amorphous HfO₂ with 6.7 F atoms/nm², F atom (bonded to Hf of the surface) of intact adsorbed ClF3, coverage 0.84 per nm²
functional: r²SCAN ΔSCF on r²SCAN+rVV10 geometries
remark: not checked against measurements; one small patch, and a learned potential made the glass; the surface is metastable, as it has a lower form; partly dissociated, with a bond stretched by over 18%; at best metastable, as a reacted form is lower
core-level F 1s binding-energy shift (relative to F bonded to Cl in gaseous ClF3, 1.71 Å from its heavy neighbour): -2.74 eV
initial-state part of the F 1s shift (relative to F bonded to Cl in gaseous ClF3, 1.71 Å from its heavy neighbour): -1.02 eV
final-state (screening) part of the F 1s shift (relative to F bonded to Cl in gaseous ClF3, 1.71 Å from its heavy neighbour): -1.72 eV

Ru(0001)-(1×1)-H with H in all fcc hollows, F atom (bonded to C) of intact adsorbed CF, coverage 0.99 per nm²
functional: PBEsol ΔSCF on r²SCAN+rVV10 geometries
remark: not checked against measurements; at best metastable, as a reacted form is lower; a bond of the surface opens
core-level F 1s binding-energy shift (relative to F bonded to H in gaseous HF, after adding the adsorbate-free surface's work function): -3.26 eV

clean Si(100)-p(2×2) with buckled dimers, F atom (bonded to Si of the surface; one of 3 alike) of reacted SF4 (split into FS (on Si) and 3 × F (on Si)), coverage 0.85 per nm²
functional: r²SCAN ΔSCF on r²SCAN+rVV10 geometries
remark: not checked against measurements; other products may be lower
core-level F 1s binding-energy shift (relative to F bonded to S in gaseous SF4, a mean over 4 such atoms): -3.55 eV
initial-state part of the F 1s shift (relative to F bonded to S in gaseous SF4, a mean over 4 such atoms): -1.51 eV
final-state (screening) part of the F 1s shift (relative to F bonded to S in gaseous SF4, a mean over 4 such atoms): -2.04 eV

monoclinic ZrO₂ (P2₁/c, #14), F_O–La_Zr, charge 0, on the O site with 3 Zr at 2.05 to 2.16 Å, atom: F with 2 Zr at 2.19 Å, 1 La at 2.46 Å and 6 O at 2.65 to 2.78 Å, part of the defect
functional: HSE06 ΔSCF on r²SCAN geometries
remark: such values missed their lab check, which had only other elements
core-level F 1s binding-energy shift (relative to F on O's site at charge +1): -0.48 eV